First-principles data

C54 TiSi2 (011) twin boundary with W substituting for Si, 3.53 solute atoms per nm², with a the shortest axis and c the longest by r2SCAN → shortest W–Si interatomic distance 2.45 angstrom, shortest W–Ti interatomic distance 2.57 angstrom, Bader charge of the W solute -0.31 e, Δδ_n (normal expansion, relative to clean GB) 0.15 angstrom